First-principles data

| compound | space group | case | theory | result |
|---|---|---|---|---|
| VPdAl2 | P4/mmm | - | vdW-DF2 | DOS within ~0.2 eV of EF 0.786 states/eV per atom; ⟨vF⟩ 2.896 10⁵ m/s; free-carrier plasma energy averaged over all directions 3.800 eV; basal-plane Drude plasma energy ħω_p 3.698 eV; unscreened plasma frequency along c 3.996 eV; direction-averaged ρλ 11.96 10⁻¹⁶ Ω m² |
| MoRe8 | I4/mmm | - | WC | DOS within ~0.2 eV of EF 1.032 states/eV per atom |
| NiAs-type AuSn | - | (0001)-plane biaxial strain: +2.4% | HSE | DOS within ~0.2 eV of EF 0.318 states/eV per atom; ⟨vF⟩ 11.62 10⁵ m/s; average in-plane stress (tensile positive) 2.764 GPa |
| In3BN2P2 | P-4m2 | +0.75% biaxial strain in the (001) plane | TM | DOS within ~0.2 eV of EF 0.113 states/eV per atom; elastic strain energy 0.708 meV atom⁻¹; average in-plane stress (tensile positive) 1.103 GPa |
| CaCuMgSi2 | I-4m2 | - | GGA-PBEsol | DOS within ~0.2 eV of EF 0.201 states/eV per atom; arithmetic mean of the Voigt and Reuss shear moduli 51.07 GPa; polycrystalline Young's modulus (Hill) 124.7 GPa; elastic modulus C11 127.6 GPa; elastic modulus C12 44.19 GPa; elastic modulus C13 40.35 GPa |
| Ir3Mg | Imm2 | - | WC | DOS within ~0.2 eV of EF 0.475 states/eV per atom; ⟨vF⟩ 5.486 10⁵ m/s |
| BaCaIr2Ge6 | Amm2 | at 3 GPa | SG4 | DOS within ~0.2 eV of EF 0.360 states/eV per atom |
| S2Se4Ti2Zr | P3m1 | - | LDA | DOS within ~0.2 eV of EF 0.247 states/eV per atom |